First-principles data

Compound	Space group	Case	Functional	Remark	Electron effective mass m* [m_e]
Pb2CdO2I2	C2/m	-	hybrid DFT (HSE06)	-	0.43
ScInS3	P21/m	2D form, 1 ML	HSE06+D3	-	0.65
ordered In0.5Al0.5Se0.875S0.125	Pm	-	r²SCAN+rVV10	doubtful: the result may have an error that comes from the set-up or the analysis	0.31
RaCd2P2	P-3m1	-	r²SCAN+SOC	-	0.10